First-principles data

| compound | symmetry | case | theory | result | lab value |
|---|---|---|---|---|---|
| BeF2 | C2/c | - | r2SCAN0 | calculated minimum direct energy gap 11.79 eV; mass density 2.08 g/cm³; signed distance to the hull of all other phases (positive above) 7 meV atom⁻¹ | BeF2 (amorphous, glass): density 1.99 g/cm³ |
| TiNb<sub>5</sub>C<sub>4</sub> (11-1) surface | C2/m, no. 12 | - | r2SCAN | electron work function 3.34 eV | - |
| CaNiAu<sub>5</sub>As<sub>3</sub> | Pmn2<sub>1</sub>, no. 31 | - | r2SCAN | cell volume per atom 19.1 A^3/atom | - |
| Mg<sub>6</sub>Ti<sub>8</sub>N<sub>7</sub> | P-3m1, no. 164 | - | PBEsol | magnetic moment per atom 0.00 Bohr magnetons per atom | - |
| BaI<sub>2</sub> (barium iodide) | P4<sub>2</sub>/mnm, no. 136 | - | AFQMC on cohesion (against r2SCAN) | auxiliary-field quantum Monte Carlo correction to the cohesive energy 0.04 eV per atom | - |
| AlCr<sub>2</sub>TiN<sub>4</sub> | Imma, no. 74 | - | r2SCAN | E<sub>f</sub> -1.21 eV per atom | - |
| NiPd<sub>5</sub>B (010) surface | Cm, no. 8 | - | r2SCAN | electron work function 4.49 eV | - |
| Mn<sub>23</sub>Si<sub>6</sub> | Fm-3m, no. 225 | - | r2SCAN | bulk modulus K 104 GPa | - |
| NaTaO<sub>2</sub> | P6<sub>3</sub>/mmc, no. 194 | - | HSE06 | calculated minimum direct energy gap 2.38 eV; calculated fundamental gap including spin–orbit effects 2.29 eV | - |
| cubic perovskite SRO | - | - | r2SCAN | E<sub>f</sub> -2.02 eV per atom | - |
| Fe<sub>4</sub>CoB<sub>2</sub>P | I4/mcm, no. 140 | - | r2SCAN | mass density 7.35 g/cm³; signed distance to the hull of all other phases (positive above) 59 meV atom⁻¹; E<sub>coh</sub> 5.16 eV per atom; density of states at the Fermi level 0.79 per eV per atom | - |
| Hf<sub>4</sub>O<sub>5</sub>H<sub>6</sub> | P2<sub>1</sub>/m, no. 11 | - | r2SCAN | cell volume per atom 8.6 A^3/atom | - |
| antiperovskite MgCo<sub>3</sub>C | - | - | r2SCAN | modulus of rigidity 107 GPa; Young's modulus 268 GPa | - |
| CsRuO2 | I-42d | - | HSE06 | mass density 5.97 g/cm³; signed distance to the hull of all other phases (positive above) 355 meV atom⁻¹ | - |
| ZrSeF<sub>2</sub> | P4/nmm, no. 129 | - | r2SCAN+rVV10 | magnetic moment per atom 0.00 Bohr magnetons per atom | - |
| AlPO<sub>4</sub> (aluminium phosphate) | I4<sub>1</sub>/amd, no. 141 | - | r2SCAN | mass density 3.82 g/cm³; signed distance to the hull of all other phases (positive above) 235 meV atom⁻¹; E<sub>coh</sub> 5.68 eV per atom | AlPO4 (berlinite, P3121): density 2.56 g/cm³ |
| Li3In3Bi2 | R-3m | (10-17) surface | r2SCAN | electron work function 3.73 eV | - |
| PbPo | Fm-3m | - | r2SCAN+rVV10 | E<sub>f</sub> -0.33 eV per atom | - |
| TiVAs<sub>2</sub> | P-3m1, no. 164 | - | r2SCAN | E<sub>f</sub> -0.85 eV per atom | - |
| VNi<sub>3</sub>P<sub>3</sub> | Cmcm, no. 63 | - | r2SCAN+rVV10 | mass density 6.23 g/cm³; signed distance to the hull of all other phases (positive above) 70 meV atom⁻¹; E<sub>coh</sub> 4.91 eV per atom; density of states at the Fermi level 0.41 per eV per atom | - |
| RuO<sub>3</sub> (ruthenium trioxide) | P2<sub>1</sub>, no. 4 | - | r2SCAN+rVV10 | mass density 4.23 g/cm³; signed distance to the hull of all other phases (positive above) 207 meV atom⁻¹; E<sub>coh</sub> 4.55 eV per atom | - |
| SrCuAs | P6<sub>3</sub>/mmc, no. 194 | - | r2SCAN+U | mass density 5.59 g/cm³ | - |
| NaFe2O5 | Cmcm | - | r2SCAN | modulus of rigidity 51 GPa; Young's modulus 127 GPa | - |
| Sr<sub>2</sub>Sn<sub>2</sub>Te | R-3m, no. 166 | - | r2SCAN | cell volume per atom 34.7 A^3/atom | - |